Calculated properties

Al5AsSb4 (space group R3m), at 6 GPa by AM05 → mean atomic volume 25.7 Å3/atom
Na₂Mg₂PAs (space group P4mm) by PET-MAD-S 1.6 (machine-learned potential) (remark: without LO-TO splitting) → highest-frequency Γ mode without LO–TO splitting 346 cm-1
LuH2Cl (space group R-3m), on the lattice of LuH2Br by r2SCAN+D3(BJ) → nearest-neighbor distance averaged over all atoms 2.264 Å, average distance from the Cl site to its 7 nearest neighbors 2.784 Å
Hg₂AtBr₃ (space group Cm) by PET-MAD-S 1.6+D3(BJ) (machine-learned potential) → mean atomic volume 34.9 Å3/atom
YSc₃Hf₄Ag₄ (space group Cm) by r2SCAN+SOC → density of electronic states g(E) within roughly 0.4 eV on either side of the Fermi level 0.811 states/eV per atom
Pb2SeTe (space group Pmm2) by PET-OMat-S (machine-learned potential) → mean atomic volume 33.3 Å3/atom
WPO₄ (space group Amm2) by HSE12s → mean atomic volume 15.3 Å3/atom
HgZnGe₂Bi₄ (space group I4̄) by DFT-r2SCAN → E_form 0.17 eV/atom
CsK₂InCl₆ (space group R3) by DFT-PBEsol → calculated Eg^dir 3.938 eV
La4NiGa3 (space group Pmm2) by DFT-PBEsol → E_form -0.49 eV/atom
In₂AlN₃ (space group P3̄m1), biaxially strained by +2.4% in the (0001) plane, cell otherwise fixed by HSEsol → calculated bandgap 1.72 eV
Pb₄Se₃Te (space group Cmmm) by optB88-vdW (remark: doubtful: it includes the strain energy of another functional's geometry) → E_form -0.54 eV/atom
Ca4NSbTe (space group Cmcm) by PET-OMat-S (machine-learned potential) → E_form -1.25 eV/atom
AgCuSb₂S₄ (space group I4̄2m) by DFT-HSE06 → calculated bandgap 0.00 eV
LiCaRuGa₃ (space group R3m) by DFT-r2SCAN → cell parameter a 5.444 Å, c-axis length 12.29 Å, ρ 5.644 g/cc, nearest-neighbor distance averaged over all atoms 2.701 Å, shortest Ca–X distance (X in the first shell) 3.040 Å, distance from calcium to the furthest atom in its first coordination sphere 3.263 Å
Ag₂Cu₃Zn (space group P4/mmm) by DFT-r2SCAN → E_form 0.05 eV/atom